Formula; Symmetry; System; Method; Remark; Result; experiment
Ti3AgAl4; P2/m; neutral Al vacancy (next to 2 Ag, 4 Al and 6 Ti), 32-atom cell, from the pure elements; GGA-PBEsol; -; E_f 2.48 eV; -
cubic Hf6In2N; Fm-3m; -; r²SCAN; -; unit-cell edge length a 8.884 Å; -
Sr2CN2F2; P-3m1; S substituting for F, 1 in 8; LDA; -; "M_tot per cell 0.999 μB; maximum atom-resolved spin moment 0.449 μB"; -
alpha-Ta2C; P-3m1; -; HSE12s; -; calculated band gap Eg 0.00 eV; band gap = 0 eV (a metal, no gap)
hexagonal HfN8Zr7; P-6m2; -; WC; doubtful: it includes the strain energy of another functional's geometry; ΔHf -1.89 eV/atom; -
tetragonal IrMgSc2(110) surface; P4/mmm; 8.8 Å thin film; r2SCAN+SOC; -; DOS within ~0.2 eV of EF 0.696 states/eV per atom; -
MnCuGa; P-6m2; -; HSE; doubtful: it includes the strain energy of another functional's geometry; ΔHf -0.07 eV/atom; -
rhombohedral As3GaIn2; R3; Sn incorporated on the In sublattice (site 2 of 2), 1/8 substitution; PET-OMAD-S (machine-learned potential); -; ΔE_sub 0.49 eV; -
tetragonal GaIn2SeTe2; I4mm; neutral Se-on-Te antisite defect (next to 1 Ga and 5 In), 30-atom supercell; GGA-PBEsol; -; DOS within ~0.4 eV of EF 0.435 states/eV per atom; -
CuAgIn2Te4; Pm; -; HSE; doubtful: it includes the strain energy of another functional's geometry; formation energy referenced to the R3m phases of CuInTe2 and AgInTe2 1.032 meV atom⁻¹; -
monoclinic Co6FePd2; C2/m; -; GGA-PBEsol; -; ΔHf 0.06 eV/atom; -
rhombohedral Ge2MnSe4; R-3m; Re incorporated on the Mn sublattice, 1/4 substitution; rVV10; doubtful: two programs disagree under rVV10; "near-EF spin polarization 3.90 %; M_tot per cell 9.008 μB"; -
rhombohedral Al4As4CdSe; R3m; Te incorporated on the As sublattice (site 1 of 4), 1/16 substitution; r2SCAN+D3(BJ)-ATM; -; "calculated largest Eg near the Fermi energy 1.830 eV; calculated energy gap between occupied and unoccupied states 0.000 eV"; -
monoclinic MoNiRu; P21/m; -; PET-OMat-S (machine-learned potential); without LO-TO splitting; maximum zone-center phonon frequency (no LO-TO splitting) 238 cm^-1; -
orthorhombic In3ScZr2(100) surface; Cmmm; 6.6 Å thin film; HSE12+SOC; doubtful: it includes the strain energy of another functional's geometry; surface energy γ 1.33 J m⁻²; -
monoclinic Ge4S4SnTe; Cm; -; GGA-PBEsol; -; "unit-cell edge length a 6.746 Å; lattice constant b 3.895 Å; c 16.52 Å"; -